Computed values

- bare molybdenum(110) versus amorphous SiO2, OH coverage 4.1 nm⁻², initial uptake of bis(diethylamino)silane after the inhibitor aniline (100 Pa; a full layer wherever it stays), precursor pressure at the surface 10 Pa: transition-state theory on optB88-vdW//r2SCAN+rVV10 (no better than guessing on published processes) (remark: r2SCAN+rVV10 missed its lab check on sticking probabilities; first steps on ideal surfaces, not a film's selectivity; one patch of a glass that a learned potential made; the reference surface relaxed to a lower form; the slab has a lower form; this approach missed its lab check on selectivity; uptake on Mo(110) may be too high) log10 of the uptake rate on Mo(110) over that on SiO2 (150 °C) -16.6, log10 of the uptake rate on Mo(110) over that on SiO2 (250 °C) -14.8, log10 of the uptake rate on Mo(110) over that on SiO2 (350 °C) -13.3